Simulation summary

Task: estimate the HSE06 result for Pb2Lu2O5 (P4/mmm).
Answer: ρ 9.523 g/cc, average nearest-neighbour interatomic distance 2.278 Å, a 4.256 Å, c-axis length 8.127 Å and d_avg (Pb site to first-shell neighbours) 2.966 Å

Task: estimate the r2SCAN result for NbSi2O6 (P-31m, trigonal).
Answer: ρ 4.944 g/cc, average nearest-neighbour interatomic distance 1.811 Å, a 4.630 Å, c-axis length 4.434 Å and average distance from the Si site to its 6 nearest neighbors 1.778 Å

Task: estimate the r2SCAN result for BaCa3O4 (Cmmm).
Answer: ρ 4.237 g/cc, average nearest-neighbour interatomic distance 2.455 Å, a 7.120 Å, b-axis lattice constant 10.03 Å, c-axis length 3.528 Å and average distance from the Ca site to its 6 nearest neighbors 2.474 Å

Q: What does r2SCAN give for LaCoAuGa2 (P4/nmm)?
A: The ρ is 9.374 g/cc, the average nearest-neighbour interatomic distance is 2.607 Å, the a is 4.439 Å, the c-axis length is 9.606 Å and the average distance from the Co site to its 5 nearest neighbors is 2.386 Å.

Q: What does PBEsol give for indium aluminum arsenide (In2AlAs3) (Cmcm, orthorhombic)?
A: The ρ is 6.278 g/cc, the average nearest-neighbour interatomic distance is 2.677 Å, the a is 5.515 Å, the b-axis lattice constant is 16.68 Å, the c-axis length is 5.537 Å and the d_avg (As site to first-shell neighbours) is 2.870 Å.

Q: What does r2SCAN give for iron scandium silicide (FeSc2Si2) (Immm, orthorhombic)?
A: The ρ is 4.219 g/cc, the average nearest-neighbour interatomic distance is 2.498 Å, the a is 3.864 Å, the b-axis lattice constant is 4.957 Å, the c-axis length is 8.299 Å and the average distance from the Sc site to its 15 nearest neighbors is 3.031 Å.

Q: What does r2SCAN give for Zr2Nb2B3 (C2/m)?
A: The ρ is 6.269 g/cc, the average nearest-neighbour interatomic distance is 2.296 Å, the a is 11.08 Å, the b-axis lattice constant is 3.440 Å, the c-axis length is 5.707 Å and the conventional-cell β is 102.5 degrees.

Q: What does r2SCAN give for intermetallic TiPd3 (Pmmn, orthorhombic)?
A: The ρ is 10.24 g/cc, the average nearest-neighbour interatomic distance is 2.728 Å, the a is 4.434 Å, the b-axis lattice constant is 5.534 Å, the c-axis length is 4.854 Å and the average distance from the Pd site to its 12 nearest neighbors is 2.762 Å.

Task: estimate the r2SCAN result for intermetallic BaAgNiAl5 (C2/c, monoclinic).
Answer: ρ 4.685 g/cc, average nearest-neighbour interatomic distance 2.548 Å, a 8.447 Å, b-axis lattice constant 10.21 Å, c-axis length 8.357 Å and conventional-cell β 120.3 degrees

Task: estimate the r2SCAN result for Ca3Ag2AsP3 (Cm).
Answer: ρ 4.285 g/cc, average nearest-neighbour interatomic distance 2.600 Å, a 15.16 Å, b-axis lattice constant 4.058 Å, c-axis length 6.841 Å and conventional-cell β 111.9 degrees

Task: estimate the PBEsol result for hafnium magnesium carbide (Hf2Mg2C) (R-3m, rhombohedral).
Answer: ρ 7.141 g/cc, average nearest-neighbour interatomic distance 2.546 Å, a 3.252 Å, c-axis length 31.80 Å and average distance from the Mg site to its 10 nearest neighbors 3.208 Å

Q: What does r2SCAN give for copper vanadium oxide (CuVO3) (Im-3, cubic) (under biaxial strain of -3% in the (001) plane)?
A: The ρ is 5.974 g/cc, the average nearest-neighbour interatomic distance is 1.908 Å, the distance from vanadium to the closest atom in its first coordination shell is 1.855 Å, the largest V–ligand distance in the first coordination shell is 1.929 Å and the out-of-plane strain normal to (001) is 2.317 %.